## LiH2AsOF6 (Imma), Mg substituting for Li, 1 in 4
r2SCAN+rVV10 results
total magnetization of the cell: 1 μB
highest spin moment of any atom: 0.253 μB

## LiCrP2O7 (P2_1, no. 4), arsenic dopant on an oxygen site (As_O) (site 1 of 7), substituted fraction x = 1/28
SOGGA results
total magnetization of the cell: 11 μB
highest spin moment of any atom: 2.787 μB

## NaLi4NBr2 (R-3m, no. 166), neutral vacant sodium site (Va_Na), supercell of 32 atoms
HSE results
remark: doubtful
total magnetization of the cell: 0.000 μB
highest spin moment of any atom: 0.000 μB

## Y2Sc3In3N8 (C2/m, no. 12), germanium dopant on a nitrogen site (Ge_N) (site 3 of 5), substituted fraction x = 1/16
GGA-PBEsol results
remark: doubtful: the moment doesn't fit the electron count, so bands are partly filled on this k-mesh
total magnetization of the cell: 0.584 μB
highest spin moment of any atom: 0.167 μB

## SrMn2Sb2 (P-3m1, no. 164), germanium dopant on an antimony site (Ge_Sb), substituted fraction x = 1/12
r2SCAN+rVV10 results
remark: doubtful
total magnetization of the cell: 0.111 μB
highest spin moment of any atom: 4.344 μB

## spinel Mg2GeO4, hydrogen dopant on an oxygen site (H_O), substituted fraction x = 1/32
SCAN results
total magnetization of the cell: 1 μB
highest spin moment of any atom: 0.329 μB

## wurtzite-kesterite Ag2ZnSiS4, iodine dopant on a sulfur site (I_S) (site 4 of 4), substituted fraction x = 1/16
r²SCAN results
total magnetization of the cell: 1 μB
highest spin moment of any atom: 0.266 μB

## Ag2Cr2O7 (C2/m, no. 12), calcium dopant on a silver site (Ca_Ag), substituted fraction x = 1/6
GGA-PBEsol results
total magnetization of the cell: 1 μB
highest spin moment of any atom: 0.168 μB

## SrV3O7 (Pmmn, no. 59), iron dopant on a vanadium site (Fe_V) (10-fold site), 16.7% Fe doping
LAK results
total magnetization of the cell: 9 μB
highest spin moment of any atom: 3.950 μB

## Rb6Ag3Cr3Se2Cl16 (P1, no. 1), intermediate pair
HLE17 results
remark: doubtful
total magnetization of the cell: 7 μB
highest spin moment of any atom: 3.267 μB

## Ba6Ni5O15 (R32, no. 155), cobalt dopant on a nickel site (Co_Ni) (site 2 of 3), substituted fraction x = 1/5
TASK results
total magnetization of the cell: 2.998 μB
highest spin moment of any atom: 1.751 μB

## KScIn2Br6 (R3, no. 146), cadmium dopant on an indium site (Cd_In) (site 2 of 2), substituted fraction x = 1/6
GGA-PBEsol results
remark: doubtful: the moment doesn't fit the electron count, so bands are partly filled on this k-mesh
total magnetization of the cell: 0.778 μB
highest spin moment of any atom: 0.205 μB

## 2H-NbS2, gadolinium dopant on a niobium site (Gd_Nb), substituted fraction x = 1/8
HSE06+D3(BJ) results
remark: doubtful
total magnetization of the cell: 3.344 μB

## ZnTe, hafnium dopant on a zinc site (Hf_Zn), 6.25% Hf doping
GGA-PBEsol results
total magnetization of the cell: 1.926 μB
highest spin moment of any atom: 0.845 μB

## Mg3Zn3S2Te4 (P1, no. 1), bismuth dopant on a magnesium site (Bi_Mg) (next to 2 S and 2 Te), substituted fraction x = 1/9
r²SCAN results
total magnetization of the cell: 1 μB
highest spin moment of any atom: 0.307 μB

## delafossite AgAlO2 (R-3m, no. 166), molybdenum dopant on an aluminum site (Mo_Al), substituted fraction x = 1/7
TASK results
total magnetization of the cell: 3 μB
highest spin moment of any atom: 2.508 μB

## Ba2SiSSe3 (P2_1/m, no. 11), phosphorus dopant on a selenium site (P_Se) (site 1 of 2), 8.33% P doping
GGA-PBEsol results
total magnetization of the cell: 1 μB
highest spin moment of any atom: 0.350 μB

## vacancy-ordered double perovskite Rb2TiBr6, neutral vacant rubidium site (Va_Rb), supercell of 36 atoms
GGA-PBEsol results
remark: doubtful
total magnetization of the cell: 0.973 μB

## wurtzite-derived Zn3MoN4, silicon dopant on a nitrogen site (Si_N) (site 2 of 3), substituted fraction x = 1/16
GGA-PBEsol results
total magnetization of the cell: 1 μB
highest spin moment of any atom: 0.204 μB

## BaSr2ZnF8 (P2/m, no. 10), neutral vacant fluorine site (Va_F) (3-fold site), supercell of 36 atoms
r²SCAN results
total magnetization of the cell: 1 μB
highest spin moment of any atom: 0.162 μB

## CsCaP (P4/nmm), neutral P vacancy, 48-atom cell
r²SCAN results
remark: doubtful: the moment doesn't fit the electron count, so bands are partly filled on this k-mesh
total magnetization of the cell: 0.750 μB
highest spin moment of any atom: 0.046 μB

## Sn2Ge3SiN8 (R3m, no. 160), neutral vacant tin site (Va_Sn) (4-fold site), supercell of 28 atoms
AM05 results
remark: doubtful: the moment doesn't fit the electron count, so bands are partly filled on this k-mesh
total magnetization of the cell: 1.251 μB
highest spin moment of any atom: 0.493 μB

## nevskite (BiSe), silicon dopant on a bismuth site (Si_Bi) (site 2 of 3), 5.56% Si doping
rev-vdW-DF2 results
remark: doubtful
total magnetization of the cell: 0.497 μB
highest spin moment of any atom: 0.031 μB

## Co3Se4O10Cl2 (C2/m), neutral H interstitial, 38-atom cell
r2SCAN+rVV10 results
total magnetization of the cell: 17 μB
highest spin moment of any atom: 2.623 μB